the reaction SiHOCH(CH3)2* → SiOCH(CH3)2* + H* on Si/Ti-terminated Ti5Si3(0001) was studied in rev-vdW-DF2 (remark: this method missed its lab check; the program warned about an electronic state; the barrier may be too low, as DFT didn't follow the whole path), where its activation barrier from the adsorbed reactant equals 0.69 eV.
AlN in the flat-layer P6_3/mmc-type hexagonal structure (planarity imposed), with Be on 16.7% and Ge on 16.7% of cation sites (stress-free, one quasi-random Al32Be8Ge8N48 cell) was studied in r²SCAN+rVV10, where its volume per cation site equals 19.21 Å³ and its c/a ratio equals 1.334.
Within ωB97X-D3(BJ), the gas-phase oxidative addition Ir(EtCp)(CO) + SiH2Cl2 → Ir(SiH2Cl)(EtCp)Cl(CO) is found to have a reaction entropy at 298 K and 1 bar of -200.1 J/(mol K) and a zero-point contribution to the reaction enthalpy of 7.6 kJ/mol.
Within transition-state theory on RPBE with r²SCAN+rVV10's prefactor, a single H adatom on Al(100) (remark: the same calculation in r2SCAN+rVV10 missed its lab check on barriers) is found to have a rate per path of hopping in the easiest direction (25 °C) of 1.5e+10 s⁻¹, a rate per path of hopping in the easiest direction (100 °C) of 7.2e+10 s⁻¹, a rate per path of hopping in the easiest direction (250 °C) of 4.4e+11 s⁻¹ and a rate per path of hopping in the easiest direction (400 °C) of 1.2e+12 s⁻¹.
A nearest-neighbor Ba_Hf–Ba_Hf pair in monoclinic hafnium oxide [P21/c] (charge -1, spin 1/2, about C1 symmetry, nucleus: Hf with 7 O at 2.03 to 2.23 Å, 6.57 Å from the atom with the most spin) was studied in DFT-HSE06 (remark: this charge is never the stable one; the isotropic part lacks core polarization), where its isotropic ¹⁷⁷Hf hyperfine coupling a equals 2.91 MHz and its axial ¹⁷⁷Hf hyperfine coupling b (A∥ = a + 2b) equals 0.22 MHz.
An In atom (bonded to 5 O; 3.14 Å from the defect) at an O vacancy holding one H (charge +1; as H on metal; the missing O was bonded to 2 In, 1 Ga and 1 Zn; nearest metals Ga at 1.8 Å, Zn at 2.3 Å, In at 2.6 Å, In at 2.9 Å and In at 3.1 Å) in amorphous In-Ga-Zn oxide (In:Ga:Zn = 3:1:1) was studied in LAK on r²SCAN geometries (remark: such values missed their lab check, which had only other elements; a learned potential made the glass), where its quadrupole coupling C_Q of ¹¹⁵In equals 322 MHz.
Interstitial B paired with Ti substituting for Mo in molybdenum (Mo) [Im-3m] (108-site supercell, 3.50 Å apart, sharing 2 host neighbours, B beside 6 Mo) was studied in PBEsol on rescaled r²SCAN geometries (remark: not checked against measurements; the interaction reaches far, so further shells and periodic images may matter), where its binding energy (positive if they attract) equals 0.061 eV.
Within r²SCAN+rVV10, ferroelectric orthorhombic (Pca2_1) Hf0.5Zr0.5O2(001) sandwiched between short-circuited Ni(001) electrodes (10 cation planes thick, ordered alloy, fcc Ni strained to fit the film, abrupt single-domain model, polarization counted from cubic fluorite) (remark: not checked against measurements) is found to have a lower principal strain of the electrode to fit the film (positive if tensile) of -3.2 % and a higher principal strain of the electrode to fit the film (positive if tensile) of 0.8 %.
Within r²SCAN+rVV10, polar o-Hf0.5Zr0.5O2 with 6.25% of the cations replaced by Er and 1.56% of the O sites left vacant as compensation ((001) film at 0% biaxial strain, one quasi-random Hf15Zr15Er2O63 cell, uniform polarization reversal with oxygen crossing the cation planes, through Pbcm) (remark: not checked against measurements) is found to have a switching barrier of 150.4 meV per formula unit, an energy of the reversed state relative to the start, with the dopants left in place of 3.3 meV per formula unit and a spontaneous polarization (half the charge switched along c) of 66.6 μC/cm².
the protonolysis reaction WO2ClF(g) + HF(g) → WO2F2(g) + HCl(g) was studied in PW6B95-D3(BJ)//ωB97X-D3(BJ) (remark: the same calculation in ωB97M-V missed its lab check on transition metals' reaction enthalpies), where its reaction enthalpy at 298 K equals -0.9 kJ/mol.
Within RPBE//r²SCAN+rVV10, the reaction O-Ti(OEt)3* + H → O-Ti(OEt)2* + EtOH (ligand's removal by a hydrogen atom; following O-H* + Ti(OEt)4 → O-Ti(OEt)3* + EtOH; the grafted Ti is bonded to one O of the surface) on (101)-oriented alpha-cristobalite SiO2 with a silanol number of 4.9 OH/nm2 (all single silanols) (1.63 nm² cell) (remark: not checked against measurements) is found to have an activation barrier (from the adsorbed state) of 0.19 eV, a transition-state energy (relative to the separated reactants) of 0.34 eV, a reverse barrier (from the adsorbed products) of 0.93 eV and an overall barrier (largest rise from any state to a later one, desorption included) of 0.34 eV.
As on Si's site near the interface of SiO2 on Si(001) (model 3) (1.6 Å into the amorphous SiO2 from interface 2, at a site bonded to 4 O) was studied in DFT-HSE06 (remark: one site in one model; not converged with the cell's size; this method missed its lab check), where its transition level above valence band of Si (+1/0) equals 0.52 eV, its transition level below conduction band of Si (+1/0) equals 0.60 eV, its transition level above valence band of amorphous SiO2 (+1/0) equals 4.57 eV and its transition level below conduction band of amorphous SiO2 (+1/0) equals 2.90 eV.